DFT results

Task: estimate the ωB97M-V//PBE0-D3(BJ) result for the gas-phase reaction Al(MeCp)(CH3)2 → Al(CH3)2 + MeCp (remark: not checked against measurements).
Answer: molar reaction enthalpy at 298 K 339.0 kJ mol⁻¹

Q: What does PBE0-D3(BJ)//ωB97X-D3(BJ) give for the gas-phase oxidative addition CoCp(CO) + N2H4 → Co(NH2)2Cp(CO) (remark: the same calculation in ωB97M-V missed its lab check on transition metals' reaction enthalpies)?
A: The ΔH of reaction at 298 K is -20.5 kJ mol⁻¹.